Simulation summary

[a mean-field microkinetic model on optB88-vdW//rev-vdW-DF2 (worse than guessing on published processes)] thermal ALD of Rh on Rh(111) from [RhCl(PF3)2]2, then N2O, doses: 10 Pa for 2 s then 100 Pa for 10 s, with 5 s purges (remark: this model missed its lab check; no growth of Rh, with solid RhO2 favoured; that may be false, as this functional puts deposition too far uphill; not yet steady): net growth per cycle (GPC) of Rh at 200 °C = 0.00 atoms/nm²